DFT results

compound & system & functional & remark & result \\
\hline
amorphous InGaZnO₄ with an amorphous SiO₂ overlayer (model #2) & In atom (bonded to 4 O at 2.07 to 2.25 Å and 1 N at 2.09 Å; bonded to the added N; 1.6 Å into the amorphous InGaZnO4 from the interface) at an O vacancy with 2 N in place of 2 O beside it (charge 0; 1.3 Å into the amorphous InGaZnO4 from the interface) in a stack & PBEsol ΔSCF on HSE06 geometries & atoms' shifts narrowly missed their lab check; one small model of the interface; includes a wider rearrangement of the stack; atoms move off their sites & In 3d core-level shift with respect to the mean binding energy in the interior of a-InGaZnO₄ without the defect 0.25 eV; ΔE_init(In 3d) relative to the mean binding energy inside defect-free a-InGaZnO₄ 0.20 eV; final-state term in ΔE_B(In 3d), taking the interior mean of the defect-free amorphous InGaZnO₄ as zero 0.05 eV \\
InP (F-43m) with Ca on 6.25% of the In sites (1.2×10²¹ cm⁻³) & periodic array of neutral dopants, at the undoped r2SCAN+rVV10 lattice, no spin-orbit coupling & r²SCAN & not checked against measurements & Fermi level position below the VBM in a rigid-band model of the undoped host with the same number of holes 0.273 eV; density of states at E_F with the host bands unperturbed and E_F shifted to give the same hole concentration 7.1e+21 per eV per cm³ \\
Ta at the Σ = 9 (114)[1-10] symmetric tilt grain boundary in fcc Rh & substituted for Rh, areal solute concentration 3.26 atoms/nm² & r2SCAN + Landauer transport & this method missed its lab check on pure metals' clean boundaries; may not be converged & excess specific resistance relative to the clean boundary 0.139 fΩ m²; area-specific resistance 0.549 fΩ m²; average reflection probability R 56.5 %; areal Landauer conductance 1.030 ×10¹⁵ S/m² \\
SiMe3(NHSiMe3) adsorbed on Si(100)-(2×1), with one F on each dimer atom & coverage 0.85 per nm², intact & r2SCAN+rVV10 & - & shortest non-bonded adsorbate H to surface F distance 2.46 Å \\